Computed values

Within rev-vdW-DF2//r2SCAN+rVV10, the reaction Mo(CO)6 → Mo(CO)5* + CO* at a full inhibitor layer of butanoic acid (bound by nPrCOOH → C4H7O2* + ½ H2; 5.6 per nm²) on clean (100) surface of TiN (supercell area of 1.78 nm²) (remark: not checked against measurements; from a constrained structure, not a true saddle; its electronic state is in doubt) is found to have an E_TS relative to the separated reactants of 4.82 eV, an energy barrier with respect to the adsorbed state of 5.19 eV and an E_TS(inhibited) − E_TS(uninhibited), each at its best site of 5.39 eV.
Within optB88-vdW//r2SCAN+rVV10, the reaction O-H* + ZnEt2 → O-ZnEt* + C2H6 (ZnEt2 = diethylzinc) at a full inhibitor layer of aniline (bound by aniline + OH* → C6H6N* + H2O; 4.2 per nm²), less one molecule per cell, on a-HfO2 with an OH site density of 6.7 sites/nm² (supercell area of 1.19 nm²) (remark: not checked against measurements; one patch of a glass that a learned potential made) is found to have an E_TS relative to the separated reactants of -0.13 eV, an energy barrier with respect to the adsorbed state of 0.69 eV, an E_TS(inhibited) − E_TS(uninhibited), each at its best site of 0.18 eV, an energy change of reaction from isolated reactants to adsorbed products of -1.72 eV and an overall energy change of reaction from isolated reactants to isolated products of -1.63 eV.
Within ωB97M-V//r2SCAN+rVV10, Si(NCO)4 adsorbed on a full inhibitor layer of (dimethylamino)trimethylsilane (bound by SiMe3(NMe2) + H* → SiC3H9* + C2H7N; 2.8 per nm²), less one molecule per cell, on a-SiO2 with an OH site density of 4.1 sites/nm² (supercell area of 1.45 nm²) (remark: not checked against measurements; one patch of a glass that a learned potential made; the slab has a lower form) is found to have a molecular ΔE_ads (negative for binding) of -0.97 eV.
The reaction Hf(NMe2)4 → C8H23HfN4* + H* (by C-H scission; Hf(NMe2)4 = tetrakis(dimethylamido)hafnium) at a full inhibitor layer of (dimethylamino)dimethyl(octyl)silane (bound by SiMe2(nOct)(NMe2) → SiC11H26N* + CH3*; 1.3 per nm²) on bare W(110) (1.48 nm² cell, gas at 10 Pa) was studied in transition-state theory on rev-vdW-DF2//r2SCAN+rVV10 (remark: not checked against measurements; its electronic state is in doubt; with estimated vibrations), where its Arrhenius activation energy of the reaction from the adsorbed state at 250 °C equals 0.89 eV, its log10 of the rate constant from the adsorbed state in s⁻¹ at 250 °C equals -0.1 and its log10 of the back-reaction rate constant in s⁻¹ at 250 °C equals 6.3.